First-principles data

With GGA-PBEsol, we obtain for CaAlBiO [P63mc] (remark: doubtful) a static dielectric constant of 18.7.
Calculations on K2Mg2Si2O7 [P-31m] (under 1.5 GPa pressure) with HSE06 yield a calculated lowest direct bandgap of 7.162 eV.
Calculations on VIr2Rh [P4/mmm] (under biaxial strain of -1% in the (110) plane) with optB88-vdW yield a density of electronic states g(E) within roughly 0.2 eV on either side of the Fermi level of 0.560 states/eV per atom, an average Fermi velocity of 4.887 10⁵ m/s, a total energy per atom referenced to zero strain of 5.860 meV/atom and an average in-plane normal stress (+ tensile, − compressive) of -6.856 GPa.
Calculations on AgCu2SbTe4 [I-42m] (+0.75% biaxial strain in the (110) plane) with HSE06 yield a volume per atom of 30.1 Å^3/atom.
With TASK, we obtain for Mg4VO5 [I4/m] (remark: not the ground state) a largest local spin magnetic moment μ_spin of 2.724 Bohr magnetons.
Calculations on Ti2CB [P-3m1] with HSE06 yield a density of electronic states g(E) within roughly 0.4 eV on either side of the Fermi level of 0.280 states/eV per atom.
With HSE06, we obtain for zircon-type BiVO4 (under biaxial strain of +1.6% in the (001) plane) a calculated bandgap of 3.91 eV.
Calculations on CaCrOTe [Pmn21] with HSE06 (remark: doubtful) yield a volume per atom of 21.7 Å^3/atom.